According to HSEsol, MoSe₈Ti₂Zr (space group C2/m, no. 12) has a magnetic moment of 0.19 μB per atom.
At the vdW-DF-C09 level, a Br₅Cs₂Ni(100) slab (space group I4mm, no. 107) (15.0 Å film) shows a magnetic moment of 0.12 μB per atom.
At the PBEsol level, the (101) surface of LaCo2As2 (space group I4/mmm) (7.5 Å film) shows a magnetic moment of 0.00 μB per atom.
At the HSE06 level, the (100) surface of Pu2Pd2In (space group P4/mbm) (11.1 Å film) (remark: not the ground state) shows a magnetic moment of 2.15 μB per atom.
According to r²SCAN, FeGe₂MnY (space group F222, no. 22) has a magnetic moment of 0.89 μB per atom.
At the HSE06 level, a CeNbO₄(010) slab (space group C2/c, no. 15) (5.6 Å film) shows a magnetic moment of 0.17 μB per atom.
At the r²SCAN level, a (001)-oriented film of Fe₂NiSe₄ (about 10 Å thick) (remark: doubtful) shows a magnetic moment of 0.65 μB per atom.
At the LDA level, full-Heusler AlMn₂Ti (remark: doubtful) shows a magnetic moment of 0.76 μB per atom.
According to HSE06, As₄Ca₃EuGe₂ (space group Cm, no. 8) has a magnetic moment of 0.70 μB per atom.
At the PBEsol level, a (001)-oriented film of AlIrMo (about 11 Å thick ({10-10} on the underlying hexagonal axes), with Ru for the outermost Al) shows a magnetic moment of 0.10 μB per atom.
At the vdW-DF level, a (110) film of MoIr (about 10 Å thick ({100} on the underlying cubic axes), with Co for the outermost Ir) (remark: doubtful) shows a magnetic moment of 0.12 μB per atom.
At the HISS level, the (010) surface of TiVO4 (space group P21/m) (7.3 Å film) shows a magnetic moment of 0.17 μB per atom.
According to r2SCAN+SOC, a two-dimensional (2D) nanosheet of I₆Na₂U (space group R3̄, no. 148) (1 layer) has a magnetic moment of 0.21 μB per atom.
According to r²SCAN, MnPtSe₄ (space group C2/m, no. 12) (remark: not the ground state) has a magnetic moment of 0.51 μB per atom.
According to PBEsol, a (101̄0)-oriented film of GeNi₃Si₂Ti₃ (about 10 Å thick (on the ordered crystal's own axes), with V for the outermost Si) has a magnetic moment of 0.36 μB per atom.
According to r2SCAN+D3(BJ)-ATM, a BaF₈Sn₂V(010) slab (space group P1̄, no. 2) (16.5 Å film) has a magnetic moment of 0.25 μB per atom.